Calculated properties

Task: estimate the DFT-PBEsol result for the step edge parallel to [3-31] between (110) terraces of molybdenum disilicide (C11b structure, unreconstructed, one layer high) (remark: the same calculation in r2SCAN+rVV10 missed its lab check).
Answer: line energy of an isolated step (extrapolated from terraces 3.4 to 10.2 Å wide) 141.7 meV/Å